With HSE06-D3(BJ)//r2SCAN+rVV10, we obtain for tricarbonyl(1,3-cyclohexadiene)ruthenium adsorbed on a full inhibitor layer of (dimethylamino)trimethylsilane (bound by SiMe3(NMe2) + H* → SiC3H9* + C2H7N; 2.8 per nm²), less one molecule per cell, on OH-terminated amorphous SiO2 (4.1 OH nm⁻²) (lateral cell area: 1.45 nm²) (remark: not checked against measurements; one patch of a glass that a learned potential made; the slab has a lower form) a molecular adsorption energy (negative if bound) of -0.73 eV.

Calculations on (cyclopentadienyl)tris(dimethylamido)zirconium adsorbed on clean W(110) surface (lateral cell area: 1.13 nm²) with rev-vdW-DF2//r2SCAN+rVV10 (remark: this method missed its lab check on desorption; crowded by its periodic images; the adsorbed molecule has a nearly broken bond) yield a molecular adsorption energy (negative if bound) of -3.67 eV.

With r2SCAN+rVV10, we obtain for acetylacetone (enol) adsorbed on clean Ru(0001) surface (lateral cell area: 1.01 nm²) a molecular adsorption energy (negative if bound) of -2.17 eV.

With HSE06-D3(BJ)//r2SCAN+rVV10, we obtain for (dimethylamino)trimethylsilane adsorbed on β-Si3N4(0001) with 6.0 Cl and 6.0 NH per nm² (1.50 nm² cell) (remark: not checked against measurements) a molecular adsorption energy (negative if bound) of -0.49 eV.

Calculations on MoO2Cl2 adsorbed on a full inhibitor layer of butanal (bound by butanal → C4H7O* + ½ H2; 5.6 per nm²) on clean TiN(100) surface (lateral cell area: 1.78 nm²) with optB88-vdW//r2SCAN+rVV10 (remark: not checked against measurements; it binds more strongly between the inhibitors; its electronic state is in doubt) yield a molecular adsorption energy (negative if bound) of -0.76 eV.

With HSE06-D3(BJ)//r2SCAN+rVV10, we obtain for tetrakis(dimethylamido)hafnium adsorbed on a full inhibitor layer of acetylacetone (enol) (bound by Hacac + OH* → C5H7O2* + H2O; 3.3 per nm²), less one molecule per cell, on OH-terminated amorphous HfO2 (6.7 OH nm⁻²) (lateral cell area: 1.19 nm²) (remark: not checked against measurements; one patch of a glass that a learned potential made) a molecular adsorption energy (negative if bound) of -0.82 eV.

With optB88-vdW//r2SCAN+rVV10, we obtain for HfCl4 adsorbed on a full inhibitor layer of butanethiol (bound by BuSH → C4H9S* + ½ H2; 5.9 per nm²) on clean Mo(110) surface (lateral cell area: 1.54 nm²) (remark: not checked against measurements) a molecular adsorption energy (negative if bound) of -0.44 eV.

With optB88-vdW//r2SCAN+rVV10, we obtain for Mo(CO)6 adsorbed on a full inhibitor layer of aniline (bound by aniline + OH* → C6H6N* + H2O; 4.5 per nm²) on OH-terminated amorphous Al2O3 (7.2 OH nm⁻²) (lateral cell area: 1.11 nm²) (remark: not checked against measurements; one patch of a glass that a learned potential made; the slab has a lower form) a molecular adsorption energy (negative if bound) of -0.47 eV.

With rev-vdW-DF2//r2SCAN+rVV10, we obtain for MoCl5 adsorbed on a full inhibitor layer of aniline (bound by aniline + OH* → C6H6N* + H2O; 3.6 per nm²) on OH-terminated wz-CoO(0001), 5.7 bridge-bonded OH per nm², a model for cobalt's native oxide (lateral cell area: 1.40 nm²) (remark: not checked against measurements; includes a rearrangement of the surface; it binds more strongly between the inhibitors; the adsorbed precursor is ionized, so this holds only at about one per cell; this method nearly closes the oxide's gap) a molecular adsorption energy (negative if bound) of -1.54 eV.

Calculations on bis(ethylcyclopentadienyl)ruthenium adsorbed on a full inhibitor layer of 3-hexyne (bound by hexyne → C6H9* + ½ H2; 2.7 per nm²), less one molecule per cell, on clean Cu(111) surface (lateral cell area: 1.48 nm²) with r2SCAN+rVV10 (remark: not checked against measurements) yield a molecular adsorption energy (negative if bound) of -1.04 eV.

With rev-vdW-DF2//r2SCAN+rVV10, we obtain for butanethiol adsorbed on H-terminated Si(100)-(2×1), one H per surface dimer atom (lateral cell area: 1.18 nm²) (remark: not checked against measurements) a molecular adsorption energy (negative if bound) of -0.38 eV.